Calculated properties

Within r2SCAN+rVV10, Ga$_{2}$KCl$_{7}$ (#33) is found to have a K-projected mean phonon frequency of 86 cm^-1, a Ga-projected mean phonon frequency of 192 cm^-1 and a Cl-projected mean phonon frequency of 172 cm^-1. SrSi$_{6}$ (#63) was studied in r2SCAN, where its Sr-projected mean phonon frequency equals 100 cm^-1 and its Si-projected mean phonon frequency equals 279 cm^-1. Within r2SCAN, BaAl4 (I4/mmm) is found to have a Ba-projected mean phonon frequency of 91 cm^-1 and an Al-projected mean phonon frequency of 221 cm^-1. Sr2ZnPN (P21/m) was studied in r2SCAN, where its Sr-projected mean phonon frequency equals 126 cm^-1, its Zn-projected mean phonon frequency equals 169 cm^-1, its P-projected mean phonon frequency equals 222 cm^-1 and its N-projected mean phonon frequency equals 389 cm^-1. Within r2SCAN+U, Ba3MnSb2O9 (C2/c) is found to have a Ba-projected mean phonon frequency of 93 cm^-1, a Mn-projected mean phonon frequency of 202 cm^-1, a Sb-projected mean phonon frequency of 241 cm^-1 and an O-projected mean phonon frequency of 386 cm^-1. Within r2SCAN, SnZn$_{2}$SiAs$_{4}$ (#82) is found to have a Zn-projected mean phonon frequency of 147 cm^-1, a Sn-projected mean phonon frequency of 139 cm^-1, a Si-projected mean phonon frequency of 333 cm^-1 and an As-projected mean phonon frequency of 178 cm^-1. Within r2SCAN+U, Ca2ScWO6 (P21/c) is found to have a Ca-projected mean phonon frequency of 205 cm^-1, a Sc-projected mean phonon frequency of 295 cm^-1, a W-projected mean phonon frequency of 187 cm^-1 and an O-projected mean phonon frequency of 412 cm^-1. Within r2SCAN, VN (I41md) is found to have a V-projected mean phonon frequency of 369 cm^-1 and a N-projected mean phonon frequency of 583 cm^-1. Within r2SCAN, FeSi$_{64}$ (#215) is found to have a phonon band centre of 331 cm^-1, a Debye characteristic temperature from the first moment of the phonon spectrum of 636 K, a max. phononic bandgap width of 0 cm^-1, an E$_{ZPE}$ of 61.6 meV per atom and a specific heat c$_{v}$ at 298 K of 0.695 J/(g K). MgSr$_{2}$As$_{2}$ (#36) was studied in r2SCAN+rVV10, where its Sr-projected mean phonon frequency equals 112 cm^-1, its Mg-projected mean phonon frequency equals 235 cm^-1 and its As-projected mean phonon frequency equals 138 cm^-1. Within r2SCAN, CdLaSbO (#129) is found to have a La-projected mean phonon frequency of 115 cm^-1, a Cd-projected mean phonon frequency of 95 cm^-1, a Sb-projected mean phonon frequency of 107 cm^-1 and an O-projected mean phonon frequency of 316 cm^-1. Within r2SCAN+rVV10, GaAgGeSe$_{4}$ (#82) is found to have an Ag-projected mean phonon frequency of 80 cm^-1, a Ga-projected mean phonon frequency of 171 cm^-1, a Ge-projected mean phonon frequency of 201 cm^-1 and a Se-projected mean phonon frequency of 150 cm^-1.